DFT results

Formula; Symmetry; System; Theory; Calculated band gap [eV]
Ta2Nb7; C2/m, #12; (010) surface plane, 9.3 Å thick film; HISS; 0.00
ordered Sc0.5Al0.5N; -; (001) film, film thickness ~8 Å, {100}-oriented with respect to the parent cubic axes; HSE12; 2.28
SrCdH4F8; F222, #22; -; DFT (LDA); 5.34
Fr9BiSb2; Immm, #71; -; DFT (r2SCAN); 0.35